First-principles data

| crystal | functional | acceptor level [eV] |
|---|---|---|
| GaAs with 10^18.3 magnesium dopant atoms per cubic centimetre, synthesized at 800 °C with the anion share set to 0.94 | HSE (33% exact exchange) defect calculations | 0.0209 |
| WS<sub>2</sub> with 10^20.65 niobium dopant atoms per cubic centimetre, synthesized at 1100 °C with the anion share set to 0.7 | HSE06 with PBEsol spin-orbit shift | 0.177 |